Computed values

With MACE-MPA-0 (machine-learned potential), we obtain for ordered In0.5Al0.5Se0.25S0.75 (#8) (Cm ordering, 60% unlike pairs) an atomic volume of 28.2 A^3/atom.